DFT results

When an O atom (bonded to 3 In and 1 Zn; 2.61 Å from the defect) at an O vacancy holding two H (charge +2; as one H on metal and a hydroxyl; the missing O was bonded to 3 In and 1 Zn; nearest metals Zn at 1.7 Å, In at 2.2 Å, In at 2.3 Å, In at 2.5 Å and Zn at 3.0 Å) in InGaZnO4 in the amorphous phase is calculated with r2SCAN (remark: not checked against measurements; a learned potential made the glass; without the cell's charged background, about 0.2 eV higher per unit of positive charge; with the core hole its sign may differ), the initial-state O 1s binding-energy shift (relative to its element's mean in the defect-free film) is 0.64 eV and the initial-state O 1s binding-energy shift (relative to the same atom without the defect) is 0.55 eV.